optB88-vdW predicts that Na2YAsO4 in P2/m has an effective mass of electrons of 0.45 mₑ.

TM gives monoclinic MgO4W (-1.5% uniaxial strain along [010]) an effective mass of electrons of 2.21 mₑ.